Simulation summary

* O32 Ru1 Ti7 V16 [I-42m]: r²SCAN+U atomic volume 11.1 Å³ per atom
* MgZn4Se5 [I-4], (210) surface: DFT-r2SCAN adsorption energy of intact H2 (r²SCAN) -0.12 eV
* Al1 W2 [P-3m1], (01-11) surface plane: DFT-r2SCAN (remark: on (01−11), next to Al and W) r2SCAN final-state (FS) energy of N2 split into neighbouring adsorbates -2.81 eV
* Mg1 Sb2 Sn2 [Cmc2_1]: r²SCAN+rVV10 shear modulus G 15 GPa, Young's modulus of elasticity 39 GPa
* Ca3 O32 P8 Sr1 V4 [C2/m]: r²SCAN+U crystallographic density Dx 3.34 g/cc, energy above the convex hull of competing phases 2 meV atom⁻¹
* ZrAgZn [P63/mmc], (11-20) surface: DFT-r2SCAN WF 4.51 eV
* Sc4ZrO [R-3m]: DFT-r2SCAN atomic volume 19.8 Å³ per atom
* Ba2 Ga1 Pd1 [R3m]: r²SCAN+rVV10 formation energy per atom -0.53 eV atom⁻¹
* Ag2GaBS4 [I-4]: r²SCAN+rVV10 net spin moment 0.00 μB/atom
* Ag1 Cu4 Tb1 [F-43m], (110) surface plane: the study of adsorption in HSE06 (starting from r²SCAN's structures) sulfur adsorption energy calculated with the HSE06 hybrid functional -2.348 eV
* Ca1 Sn4 Te5 [R-3m]: DFT-HSE06 calculated electronic band gap 0.59 eV
* BaGaBi2 [C2/c]: DFT-r2SCAN bulk modulus B0 30 GPa
* CuAu-ordered In0.5Al0.5As: DFT-HSE06 calculated electronic band gap 1.53 eV
* Ca1 Se2 Sn1 [R-3m], (10-14) surface plane: DFT-r2SCAN specific surface energy 0.28 J m⁻²
* lanthanum orthoantimonate [P2_1/c]: r²SCAN+rVV10 formation energy per atom -2.63 eV atom⁻¹
* F48 Ir1 Sb7 Te16 [P1]: r²SCAN+rVV10 formation energy per atom -1.94 eV atom⁻¹
* Ta27N [I4/mmm], no spin: DFT-r2SCAN crystallographic density Dx 16.46 g/cc, atomization energy per atom 7.95 eV atom⁻¹, DOS at EF 1.066 per eV per atom
* Ga1 La2 N3 [C2/c]: r²SCAN+rVV10 electron effective mass m* 1.35 m_0
* Cs8 F48 H8 Hg7 Ti1 [Cm]: DFT-r2SCAN bulk modulus B0 17 GPa
* Mo5 Nb6 Os1 [Immm], (110) surface plane: DFT-r2SCAN specific surface energy 3.12 J m⁻²
* Ca3 Mg1 Te4 [Cmmm]: DFT-r2SCAN net spin moment 0.00 μB/atom
* InAl2N3 [P63mc]: DFT-r2SCAN crystallographic density Dx 4.84 g/cc, energy above the convex hull of competing phases 115 meV atom⁻¹, atomization energy per atom 5.00 eV atom⁻¹
* Ni2 O5 P1 [I4_1/amd], (001) surface plane: DFT-r2SCAN IP 6.28 eV
* Ca1 Sb2 Zn2 [P-3m1]: DFT-r2SCAN crystallographic density Dx 5.40 g/cc, energy above the convex hull of competing phases -43 meV atom⁻¹, atomization energy per atom 2.59 eV atom⁻¹